{"formula": "Sr2Sb2O2S3", "sg": "C2/m", "case": "substitutional N on the S site (N_S) (10-fold site), 1 in 9", "xc": "DFT (r2SCAN)", "lattice constant a [Å]": 13.13, "lattice constant b [Å]": 3.838, "lattice constant c [Å]": 9.476, "mean distance from the doped site to its 10 nearest neighbours [Å]": 2.869, "change in volume per atom [%]": -3.193}
{"formula": "hafnium zirconium niobium sulfide (Hf2ZrNbS8)", "sg": "P-3m1", "case": "substitutional Sb on the S site (Sb_S) (site 1 of 4), 1 in 24", "xc": "r2SCAN+D3(BJ)", "density of states within about 0.4 eV of the Fermi level [states/eV per atom]": 0.290}
{"formula": "intermetallic NbRhNi2 (001)", "sg": "Pmmn", "case": "4.6 Å film", "xc": "DFT-LDA", "density of states within about 0.2 eV of the Fermi level [states/eV per atom]": 0.805}
{"formula": "strontium manganese fluoride (SrMnF6)", "sg": "R-3m", "xc": "PBEsol+DMFT", "largest lasting moment of a d shell in the paramagnet [μB]": 2.943, "largest instantaneous moment of a d shell [μB]": 3.095}